{"formula": "ZrHf2S6", "case": "two-dimensional crystal", "xc": "PBEsol", "CBM depth below vacuum [eV]": 5.3}
{"formula": "LaPb2TaO6", "sg": "Amm2", "xc": "PBE", "mass density [g cm⁻³]": 7.391, "⟨dNN⟩ [Å]": 2.089, "lattice parameter along the a axis [Å]": 8.063, "cell length b [Å]": 6.566, "c [Å]": 7.047, "mean La-site bond distance (CN = 6) [Å]": 2.435}
{"formula": "Pb3S2Se", "sg": "P3m1", "xc": "PET-OMat-S (machine-learned potential)", "remark": "doubtful: it relaxed to a cell whose proportions differ from the given one's by over 8%; without LO-TO splitting", "maximum zone-center phonon frequency (no LO-TO splitting) [cm-1]": 218}
{"formula": "GaBP2", "sg": "R3m", "case": "-4.5% biaxial strain in the (0001) plane, other dimensions held", "xc": "r2SCAN", "strain energy [meV/atom]": 60.33, "average in-plane stress (tensile positive) [GPa]": -14.74}
{"formula": "ordered AlSe0.5S0.5", "sg": "R3m", "xc": "r2SCAN+rVV10", "average volume per atom [A^3/atom]": 23}
{"formula": "Ga3N2P", "sg": "P3m1", "case": "(0001) plane strained biaxially by -2%", "xc": "PBEsol", "lattice parameter along the a axis [Å]": 3.318, "c [Å]": 17.05, "mass density [g cm⁻³]": 5.477, "⟨dNN⟩ [Å]": 2.025, "smallest first-neighbour distance of nitrogen [Å]": 1.941, "distance from N to its farthest first-shell neighbor [Å]": 2.006}
{"formula": "BaMgTe2O7", "sg": "Ama2", "xc": "r2SCAN", "ΔEf [eV per atom]": -2.0}
{"formula": "vacancy-ordered double perovskite potassium hexachlorotitanate(IV)", "case": "+1.6% axial strain in the [110] direction", "xc": "PBEsol", "strain energy [meV/atom]": 0.256, "longitudinal stress in uniaxial tension (+) or compression (−) [GPa]": 0.296}
{"formula": "scandium orthotantalate", "sg": "Cmc2_1", "xc": "LDA", "theoretical minimum direct band gap [eV]": 3.512}
{"formula": "TaReS3Te", "sg": "P3m1", "xc": "r2SCAN+rVV10", "ΔEf [eV per atom]": -0.7}
{"formula": "rock-salt CaSe", "sg": "Fm-3m", "lab value": "density 3.8 g/cm³, a = 5.91 Å (host lattice for dilute Eu2+ doping)", "xc": "PBEsol", "mass density [g cm⁻³]": 3.898, "⟨dNN⟩ [Å]": 2.938, "lattice parameter along the a axis [Å]": 5.876, "mean Ca-site bond distance (CN = 6) [Å]": 2.938}
{"formula": "Nb3WS4Se4", "case": "two-dimensional crystal, +2% in-plane uniaxial strain perpendicular to the shortest lattice vector", "xc": "WC", "remark": "doubtful", "work function φ [eV]": 5.6}